ordered Mg0.5Zn0.5F2 in P-421m, #113, (100) face, 9.5-Å-thick slab
functional: GGA-PBE
surface energy σ: 0.5 J/m²

WVCN in R3m, #160, (11-20) face, 6.0-Å-thick slab
functional: MACE-MPA-0 (machine-learned potential)
surface energy σ: 2.0 J/m²